DFT results

- BaGe2O5 (Cmce), temperature: 300, mass of: Ba, mass: 40.0: Boltzmann equation in r2SCAN, with Ba's mass set to 40 mean lattice thermal conductivity at 300 K by the Boltzmann equation in r2SCAN, with one element's mass changed 5.73 W/(m K), lattice thermal conductivity in its best direction at 300 K by the Boltzmann equation in r2SCAN, with one element's mass changed 7.65 W/(m K), lattice thermal conductivity in its worst direction at 300 K by the Boltzmann equation in r2SCAN, with one element's mass changed 2.73 W/(m K), ratio of the best direction's lattice thermal conductivity to the worst's at 300 K by the Boltzmann equation in r2SCAN, with one element's mass changed 2.80, mean lattice thermal conductivity with one isotope of each element at 300 K by the Boltzmann equation in r2SCAN, with one element's mass changed 5.78 W/(m K), mean width of the phonons, as a share of their frequency, at 300 K by the Boltzmann equation in r2SCAN, with one element's mass changed 1.55 %
- CuAl3As2Se2 (P-4m2), temperature: 300, mass of: Cu, mass: 27.0: Boltzmann equation in r2SCAN, with Cu's mass set to 27 mean lattice thermal conductivity at 300 K by the Boltzmann equation in r2SCAN, with one element's mass changed 23.15 W/(m K), lattice thermal conductivity in its best direction at 300 K by the Boltzmann equation in r2SCAN, with one element's mass changed 26.94 W/(m K), lattice thermal conductivity in its worst direction at 300 K by the Boltzmann equation in r2SCAN, with one element's mass changed 15.57 W/(m K), ratio of the best direction's lattice thermal conductivity to the worst's at 300 K by the Boltzmann equation in r2SCAN, with one element's mass changed 1.73, mean lattice thermal conductivity with one isotope of each element at 300 K by the Boltzmann equation in r2SCAN, with one element's mass changed 23.82 W/(m K), mean width of the phonons, as a share of their frequency, at 300 K by the Boltzmann equation in r2SCAN, with one element's mass changed 0.92 %
- Li5TaO5 (C2/m), temperature: 300, mass of: Li, mass: 1.0: Boltzmann equation in r2SCAN, with Li's mass set to 1 mean lattice thermal conductivity at 300 K by the Boltzmann equation in r2SCAN, with one element's mass changed 10.42 W/(m K), lattice thermal conductivity in its best direction at 300 K by the Boltzmann equation in r2SCAN, with one element's mass changed 16.80 W/(m K), lattice thermal conductivity in its worst direction at 300 K by the Boltzmann equation in r2SCAN, with one element's mass changed 6.97 W/(m K), ratio of the best direction's lattice thermal conductivity to the worst's at 300 K by the Boltzmann equation in r2SCAN, with one element's mass changed 2.41, mean lattice thermal conductivity with one isotope of each element at 300 K by the Boltzmann equation in r2SCAN, with one element's mass changed 10.43 W/(m K), mean width of the phonons, as a share of their frequency, at 300 K by the Boltzmann equation in r2SCAN, with one element's mass changed 3.98 %
- Zn2SeS (P-4m2), temperature: 300, mass of: Zn, mass: 24.3: Boltzmann equation in r2SCAN, with Zn's mass set to 24.3 mean lattice thermal conductivity at 300 K by the Boltzmann equation in r2SCAN, with one element's mass changed 24.15 W/(m K), lattice thermal conductivity in its best direction at 300 K by the Boltzmann equation in r2SCAN, with one element's mass changed 25.51 W/(m K), lattice thermal conductivity in its worst direction at 300 K by the Boltzmann equation in r2SCAN, with one element's mass changed 21.42 W/(m K), ratio of the best direction's lattice thermal conductivity to the worst's at 300 K by the Boltzmann equation in r2SCAN, with one element's mass changed 1.19, mean lattice thermal conductivity with one isotope of each element at 300 K by the Boltzmann equation in r2SCAN, with one element's mass changed 25.68 W/(m K), mean width of the phonons, as a share of their frequency, at 300 K by the Boltzmann equation in r2SCAN, with one element's mass changed 0.76 %
- La2ReO5 (I4/m), temperature: 300, mass of: La, mass: 300.0: Boltzmann equation in r2SCAN, with La's mass set to 300 mean lattice thermal conductivity at 300 K by the Boltzmann equation in r2SCAN, with one element's mass changed 5.88 W/(m K), lattice thermal conductivity in its best direction at 300 K by the Boltzmann equation in r2SCAN, with one element's mass changed 5.95 W/(m K), lattice thermal conductivity in its worst direction at 300 K by the Boltzmann equation in r2SCAN, with one element's mass changed 5.74 W/(m K), ratio of the best direction's lattice thermal conductivity to the worst's at 300 K by the Boltzmann equation in r2SCAN, with one element's mass changed 1.04, mean lattice thermal conductivity with one isotope of each element at 300 K by the Boltzmann equation in r2SCAN, with one element's mass changed 5.88 W/(m K), mean width of the phonons, as a share of their frequency, at 300 K by the Boltzmann equation in r2SCAN, with one element's mass changed 2.43 %
- CuPt2Se4 (P2/m), temperature: 300, mass of: Cu, mass: 200.0: Boltzmann equation in r2SCAN+rVV10, with Cu's mass set to 200 (remark: without scattering by electrons) mean lattice thermal conductivity at 300 K by the Boltzmann equation in r2SCAN, with one element's mass changed 5.14 W/(m K), lattice thermal conductivity in its best direction at 300 K by the Boltzmann equation in r2SCAN, with one element's mass changed 5.45 W/(m K), lattice thermal conductivity in its worst direction at 300 K by the Boltzmann equation in r2SCAN, with one element's mass changed 4.51 W/(m K), ratio of the best direction's lattice thermal conductivity to the worst's at 300 K by the Boltzmann equation in r2SCAN, with one element's mass changed 1.21, mean lattice thermal conductivity with one isotope of each element at 300 K by the Boltzmann equation in r2SCAN, with one element's mass changed 5.22 W/(m K), lattice thermal conductivity along a at 300 K by the Boltzmann equation in r2SCAN, with one element's mass changed 5.31 W/(m K)
- orthorhombic Ru2Si3, temperature: 300, mass of: Si, mass: 72.6: Boltzmann equation in r2SCAN, with Si's mass set to 72.6 mean lattice thermal conductivity at 300 K by the Boltzmann equation in r2SCAN, with one element's mass changed 1.87 W/(m K), lattice thermal conductivity in its best direction at 300 K by the Boltzmann equation in r2SCAN, with one element's mass changed 2.26 W/(m K), lattice thermal conductivity in its worst direction at 300 K by the Boltzmann equation in r2SCAN, with one element's mass changed 1.53 W/(m K), ratio of the best direction's lattice thermal conductivity to the worst's at 300 K by the Boltzmann equation in r2SCAN, with one element's mass changed 1.48, mean lattice thermal conductivity with one isotope of each element at 300 K by the Boltzmann equation in r2SCAN, with one element's mass changed 1.91 W/(m K), mean width of the phonons, as a share of their frequency, at 300 K by the Boltzmann equation in r2SCAN, with one element's mass changed 2.30 %
- CdBe4Te5 (I-4), temperature: 300, mass of: Cd, mass: 9.0: Boltzmann equation in r2SCAN+rVV10, with Cd's mass set to 9 mean lattice thermal conductivity at 300 K by the Boltzmann equation in r2SCAN, with one element's mass changed 24.08 W/(m K), lattice thermal conductivity in its best direction at 300 K by the Boltzmann equation in r2SCAN, with one element's mass changed 24.10 W/(m K), lattice thermal conductivity in its worst direction at 300 K by the Boltzmann equation in r2SCAN, with one element's mass changed 24.03 W/(m K), ratio of the best direction's lattice thermal conductivity to the worst's at 300 K by the Boltzmann equation in r2SCAN, with one element's mass changed 1.00, mean lattice thermal conductivity with one isotope of each element at 300 K by the Boltzmann equation in r2SCAN, with one element's mass changed 30.97 W/(m K), mean width of the phonons, as a share of their frequency, at 300 K by the Boltzmann equation in r2SCAN, with one element's mass changed 0.49 %
- AgCd2GaTe4 (Cm), temperature: 300, grain: 20, mass of: Te, mass: 79.0: Boltzmann equation in r2SCAN+rVV10, with Te's mass set to 79 (remark: without scattering by electrons) mean lattice thermal conductivity at 300 K by the Boltzmann equation in r2SCAN, with one element's mass changed 1.38 W/(m K), lattice thermal conductivity in its best direction at 300 K by the Boltzmann equation in r2SCAN, with one element's mass changed 1.58 W/(m K), lattice thermal conductivity in its worst direction at 300 K by the Boltzmann equation in r2SCAN, with one element's mass changed 1.24 W/(m K), ratio of the best direction's lattice thermal conductivity to the worst's at 300 K by the Boltzmann equation in r2SCAN, with one element's mass changed 1.28, mean lattice thermal conductivity with one isotope of each element at 300 K by the Boltzmann equation in r2SCAN, with one element's mass changed 1.38 W/(m K), lattice thermal conductivity along a at 300 K by the Boltzmann equation in r2SCAN, with one element's mass changed 1.31 W/(m K)
- chalcopyrite CuAlTe2, temperature: 300, mass of: Cu, mass: 6.9: Boltzmann equation in r2SCAN, with Cu's mass set to 6.9 mean lattice thermal conductivity at 300 K by the Boltzmann equation in r2SCAN, with one element's mass changed 28.57 W/(m K), lattice thermal conductivity in its best direction at 300 K by the Boltzmann equation in r2SCAN, with one element's mass changed 28.69 W/(m K), lattice thermal conductivity in its worst direction at 300 K by the Boltzmann equation in r2SCAN, with one element's mass changed 28.34 W/(m K), ratio of the best direction's lattice thermal conductivity to the worst's at 300 K by the Boltzmann equation in r2SCAN, with one element's mass changed 1.01, mean lattice thermal conductivity with one isotope of each element at 300 K by the Boltzmann equation in r2SCAN, with one element's mass changed 30.94 W/(m K), mean width of the phonons, as a share of their frequency, at 300 K by the Boltzmann equation in r2SCAN, with one element's mass changed 1.14 %
- chalcopyrite LiInTe2 (I-42d), temperature: 300, mass of: Li, mass: 107.9: Boltzmann equation in r2SCAN+rVV10, with Li's mass set to 107.9 mean lattice thermal conductivity at 300 K by the Boltzmann equation in r2SCAN, with one element's mass changed 2.57 W/(m K), lattice thermal conductivity in its best direction at 300 K by the Boltzmann equation in r2SCAN, with one element's mass changed 3.01 W/(m K), lattice thermal conductivity in its worst direction at 300 K by the Boltzmann equation in r2SCAN, with one element's mass changed 2.35 W/(m K), ratio of the best direction's lattice thermal conductivity to the worst's at 300 K by the Boltzmann equation in r2SCAN, with one element's mass changed 1.28, mean lattice thermal conductivity with one isotope of each element at 300 K by the Boltzmann equation in r2SCAN, with one element's mass changed 2.62 W/(m K), mean width of the phonons, as a share of their frequency, at 300 K by the Boltzmann equation in r2SCAN, with one element's mass changed 1.55 %
- CaGa10O16 (R3m), temperature: 300, grain: 20, mass of: Ca, mass: 24.3: Boltzmann equation in r2SCAN, with Ca's mass set to 24.3 mean lattice thermal conductivity at 300 K by the Boltzmann equation in r2SCAN, with one element's mass changed 4.73 W/(m K), lattice thermal conductivity in its best direction at 300 K by the Boltzmann equation in r2SCAN, with one element's mass changed 5.87 W/(m K), lattice thermal conductivity in its worst direction at 300 K by the Boltzmann equation in r2SCAN, with one element's mass changed 4.16 W/(m K), ratio of the best direction's lattice thermal conductivity to the worst's at 300 K by the Boltzmann equation in r2SCAN, with one element's mass changed 1.41, mean lattice thermal conductivity with one isotope of each element at 300 K by the Boltzmann equation in r2SCAN, with one element's mass changed 4.74 W/(m K), mean width of the phonons, as a share of their frequency, at 300 K by the Boltzmann equation in r2SCAN, with one element's mass changed 2.71 %
- Cu2InGaS4 (I-42m), temperature: 300, mass of: Cu, mass: 107.9: Boltzmann equation in r2SCAN, with Cu's mass set to 107.9 mean lattice thermal conductivity at 300 K by the Boltzmann equation in r2SCAN, with one element's mass changed 5.55 W/(m K), lattice thermal conductivity in its best direction at 300 K by the Boltzmann equation in r2SCAN, with one element's mass changed 6.00 W/(m K), lattice thermal conductivity in its worst direction at 300 K by the Boltzmann equation in r2SCAN, with one element's mass changed 4.65 W/(m K), ratio of the best direction's lattice thermal conductivity to the worst's at 300 K by the Boltzmann equation in r2SCAN, with one element's mass changed 1.29, mean lattice thermal conductivity with one isotope of each element at 300 K by the Boltzmann equation in r2SCAN, with one element's mass changed 5.60 W/(m K), mean width of the phonons, as a share of their frequency, at 300 K by the Boltzmann equation in r2SCAN, with one element's mass changed 1.84 %
- Bi2TeS2 (R-3m), temperature: 300, mass of: Te, mass: 79.0: Boltzmann equation in r2SCAN+rVV10, with Te's mass set to 79 mean lattice thermal conductivity at 300 K by the Boltzmann equation in r2SCAN, with one element's mass changed 1.83 W/(m K), lattice thermal conductivity in its best direction at 300 K by the Boltzmann equation in r2SCAN, with one element's mass changed 2.36 W/(m K), lattice thermal conductivity in its worst direction at 300 K by the Boltzmann equation in r2SCAN, with one element's mass changed 0.77 W/(m K), ratio of the best direction's lattice thermal conductivity to the worst's at 300 K by the Boltzmann equation in r2SCAN, with one element's mass changed 3.08, mean lattice thermal conductivity with one isotope of each element at 300 K by the Boltzmann equation in r2SCAN, with one element's mass changed 1.83 W/(m K), mean width of the phonons, as a share of their frequency, at 300 K by the Boltzmann equation in r2SCAN, with one element's mass changed 5.19 %
- In2O(PO4) (P-1), temperature: 300, mass of: In, mass: 40.0: Boltzmann equation in r2SCAN, with In's mass set to 40 mean lattice thermal conductivity at 300 K by the Boltzmann equation in r2SCAN, with one element's mass changed 5.39 W/(m K), lattice thermal conductivity in its best direction at 300 K by the Boltzmann equation in r2SCAN, with one element's mass changed 7.17 W/(m K), lattice thermal conductivity in its worst direction at 300 K by the Boltzmann equation in r2SCAN, with one element's mass changed 4.14 W/(m K), ratio of the best direction's lattice thermal conductivity to the worst's at 300 K by the Boltzmann equation in r2SCAN, with one element's mass changed 1.73, mean lattice thermal conductivity with one isotope of each element at 300 K by the Boltzmann equation in r2SCAN, with one element's mass changed 5.39 W/(m K), mean width of the phonons, as a share of their frequency, at 300 K by the Boltzmann equation in r2SCAN, with one element's mass changed 1.92 %
- EuF2 (Fm-3m), temperature: 300, mass of: F, mass: 79.9: Boltzmann equation in r2SCAN, with F's mass set to 79.9 (remark: without scattering by electrons or spins) mean lattice thermal conductivity at 300 K by the Boltzmann equation in r2SCAN, with one element's mass changed 4.70 W/(m K), lattice thermal conductivity in its best direction at 300 K by the Boltzmann equation in r2SCAN, with one element's mass changed 4.70 W/(m K), lattice thermal conductivity in its worst direction at 300 K by the Boltzmann equation in r2SCAN, with one element's mass changed 4.70 W/(m K), ratio of the best direction's lattice thermal conductivity to the worst's at 300 K by the Boltzmann equation in r2SCAN, with one element's mass changed 1.00, mean lattice thermal conductivity with one isotope of each element at 300 K by the Boltzmann equation in r2SCAN, with one element's mass changed 4.71 W/(m K), lattice thermal conductivity along a at 300 K by the Boltzmann equation in r2SCAN, with one element's mass changed 4.70 W/(m K)